compound  method  remark  shortest bond from adsorbate I to surface Nb [Å]  Si-H bond length within the adsorbate [Å]  Si-I bond length within the adsorbate [Å]
SiH3I on Si-terminated NbSi2(10-12)  rev-vdW-DF2  some starts fell apart, so it may be short-lived  3.10  1.49  2.51